Computed values

r²SCAN+D3(BJ) run on barium azide (BaN6) (Fddd) (remark: without LO-TO splitting) finished: highest optical phonon frequency at Γ = 2167 cm⁻¹